First-principles data

zinc-blende aluminum phosphide by r2SCANh → theoretical least direct gap 4.44 eV, density 2.35 g/cm³, energy above competing phases -607 meV/atom [observed: smallest direct gap 3.6 eV (298 K), density 2.4 g/cm³ (cubic, 300 K)]
BaV3NS4 in P21 by r²SCAN → theoretical least direct gap 0.45 eV
BiRuO4 in C2/c by HSEsol → theoretical least direct gap 1.37 eV, density 8.63 g/cm³, energy above competing phases -3 meV/atom
HgMnS2 in Pna21 by HSE → theoretical least direct gap 2.07 eV
YInW2N6 in P21/c by r²SCAN → theoretical least direct gap 1.98 eV
La2ScN3 in C2/m by r²SCAN → theoretical least direct gap 0.90 eV
BiO2 in C2/c by HSE → theoretical least direct gap 2.40 eV [observed: optical gap 2.0 eV (monoclinic, powder, UV-Vis diffuse reflectance)]
Nb2VO7 in P21/c by r2SCAN+U+rVV10 → theoretical least direct gap 1.02 eV
Ba3BiAs in Pnma by r2SCAN+rVV10 → theoretical least direct gap 0.93 eV
LiSrCl3 in Cmcm by r2SCAN0 → theoretical least direct gap 7.86 eV, density 2.98 g/cm³, energy above competing phases 20 meV/atom
Ca2MgO3 in P21/m by r²SCAN → theoretical least direct gap 4.66 eV
tetragonal bismuth cobaltite by HSE → theoretical least direct gap 3.24 eV
LaSc3O6 in Pc by r²SCAN → theoretical least direct gap 4.59 eV
Cu2MnHfS4 in Pc by r2SCAN+rVV10 → theoretical least direct gap 1.39 eV
Ba3IrO6 in R-3 by HSE → theoretical least direct gap 1.97 eV, density 6.62 g/cm³, energy above competing phases 9 meV/atom
Y2Be2SiO7 in P-421m by HSE → theoretical least direct gap 7.01 eV, theoretical band gap with spin-orbit coupling 7.00 eV